- cubic WRuAgAl in F-43m: r2SCAN+rVV10 (remark: doubtful) N(E) within ~0.2 eV of EF 0.288 states/eV per atom